formula	symmetry	method	result	experimental value
Mg6SbPN2	I4/mmm	r2SCAN	theoretical density 3.53 g/cm3; energy relative to competing phases 20 meV/atom; E_coh per atom 3.38 eV atom⁻¹	-
Mg₂LaCa	Fm-3m, no. 225	PBEsol	theoretical density 3.14 g/cm3; density of states at the Fermi level 1.10 per eV per atom	-
LiPtBi	F-43m	r2SCAN	theoretical density 10.75 g/cm3; energy relative to competing phases 26 meV/atom; E_coh per atom 3.65 eV atom⁻¹; density of states at the Fermi level 0.46 per eV per atom	-
TcMoZr₂	Fm-3m, no. 225	r2SCAN	theoretical density 8.67 g/cm3; energy relative to competing phases 139 meV/atom; E_coh per atom 5.94 eV atom⁻¹; density of states at the Fermi level 1.25 per eV per atom	-
B₃C₂N₂F₃	Amm2, no. 38	r2SCAN+rVV10	theoretical density 2.48 g/cm3; energy relative to competing phases 203 meV/atom; E_coh per atom 6.22 eV atom⁻¹	-
AlPtGe	F-43m, no. 216	r2SCAN	theoretical density 9.40 g/cm3; energy relative to competing phases 55 meV/atom; E_coh per atom 5.07 eV atom⁻¹; density of states at the Fermi level 0.34 per eV per atom	-
Sn₄Co₄Pa₃Th	R3m, no. 160	r2SCAN	theoretical density 10.29 g/cm3; energy relative to competing phases 2 meV/atom; E_coh per atom 5.15 eV atom⁻¹; density of states at the Fermi level 0.55 per eV per atom	-
Sn₂Sb₂Te₃Se₂	P-3m1, no. 164	r2SCAN+rVV10	theoretical density 6.29 g/cm3; E_coh per atom 3.05 eV atom⁻¹	-
B-V2O5	C2/c	r2SCAN+rVV10	theoretical density 4.29 g/cm3; energy relative to competing phases 19 meV/atom; E_coh per atom 5.93 eV atom⁻¹	V2O5 (Pmmn): density = 3.35 g/cm³ (298 K), cohesive energy = 5.6292 eV per atom (0 K)
YRbSe₄	P4/nbm, no. 125	r2SCAN+rVV10	theoretical density 4.90 g/cm3; energy relative to competing phases -7 meV/atom; E_coh per atom 4.03 eV atom⁻¹	-
TaAcO₄	Cmc2₁, no. 36	r2SCAN	theoretical density 9.18 g/cm3; energy relative to competing phases -86 meV/atom; E_coh per atom 7.34 eV atom⁻¹	-
Pb₂TlSb	P4/nmm, no. 129	r2SCAN	theoretical density 9.95 g/cm3; energy relative to competing phases 74 meV/atom; density of states at the Fermi level 0.45 per eV per atom	-